monoclinic HfO2 of space group P21/c doped with Gd at a 12.5% cation-site fraction and F at a 6.25% anion-site fraction (σ = 0, single SQS configuration, Hf28Gd4O60F4) was studied in r2SCAN+rVV10, where its average Born effective charge of Gd equals 3.95 e, its average Born effective charge of Hf equals 5.08 e, its average Born effective charge of O equals -2.53 e and its average Born effective charge of F equals -1.52 e.